First-principles data

Q: What does PBEsol ΔSCF on HSE06 geometries give for an Al atom (bonded to 1 O at 1.79 Å, 1 C at 1.99 Å and 2 Al at 2.57 to 2.59 Å; 1.2 Å from the defect's centre; 1.2 Å into the amorphous Al2O3 from the interface at the C face (000-1) of 4H-SiC) at an O vacancy (charge -1; spin moment 1 μB; 1.8 Å into the amorphous Al2O3 from the interface at the C face (000-1) of 4H-SiC) in a stack of heterostructure of Al2O3 on 4H-SiC with (0001) substrate orientation (remark: atoms' shifts narrowly missed their lab check; one small model of the interface; the frozen core made Al's shifts 12% off in test molecules)?
A: The initial-state Al 2p binding energy shift relative to the same atom in the defect-free structure is -1.13 eV and the screening part of the defect-induced Al 2p core-level shift (same atom, with vs. without the defect) is -0.62 eV.